Simulation summary

1. bare a-InGaZnO$_{4}$, Cl atom (in ClMoO2; bonded to Mo) of reacted MoO2Cl2 (split into ClMoO2 (on Ga and O) and Cl (on Zn)), coverage 0.86 per nm²: r2SCAN ΔSCF on r2SCAN+rVV10 geometries (remark: its lab check passed, but had no case like this; one small patch, and a learned potential made the glass; other products may be lower) Cl 2p3/2 binding energy (referenced to the vacuum level of the adsorbate-free surface, calibrated to one measured line) 206.03 eV
2. bare Cu(111) slab, Cl atom (bonded to B) of intact adsorbed BCl2, coverage 1.14 per nm²: PBEsol ΔSCF on r2SCAN+rVV10 geometries (remark: its lab check passed, but had no case like this) Cl 2p3/2 BE (vs. E$_{F}$, one-point calibration to experiment) 199.07 eV